Simulation summary

According to DD-PBE0 on HSE06 geometries, the Ti_Si–Cl_C center in 4H-carborundum (4H polytype, charge 0, spin 1/2, on the quasi-cubic site of C and the quasi-cubic site of Si, about Cs symmetry, nucleus: Ti with 4 C at 1.96 to 2.39 Å, 1 Cl at 2.41 Å and 1 Si at 2.64 Å, part of the defect and with the most spin) (remark: the ground state is unsure) has a net spin on the atom (in its Voronoi cell) of 0.718 electrons.
At the r²SCAN on HSE06 geometries level, Al on Hf's site next to W on Hf's site in monoclinic HfO2 in P21/c (charge -2, spin 3/2, about C1 symmetry, nucleus: Hf with 7 O at 1.99 to 2.29 Å, 3.83 Å from the atom with the most spin) shows a net spin on the atom (in its Voronoi cell) of 0.034 electrons.
According to PBEsol on HSE06 geometries, the Ni_i–B_Si center in elemental silicon-I (charge 0, spin 1/2, about Cs symmetry, nucleus: Si with 4 Si at 2.36 to 2.44 Å and 1 Ni at 2.44 Å, 2.44 Å from the atom with the most spin, mean of 2 alike) (remark: another electronic state than HSE06's) has a net spin on the atom (in its Voronoi cell) of 0.021 electrons.
According to HSE06, the point defect Li_Al in wurtzite aluminium nitride (charge 0, spin 1, about Cs symmetry, nucleus: Al with 4 N at 1.87 to 1.89 Å, 1.89 Å from the atom with the most spin, mean of 2 alike) has a net spin on the atom (in its Voronoi cell) of -0.002 electrons, a net s spin on the atom (in its PAW sphere) of -0.003 electrons, a net p spin on the atom (in its PAW sphere) of -0.005 electrons and a net d spin on the atom (in its PAW sphere) of 0.004 electrons.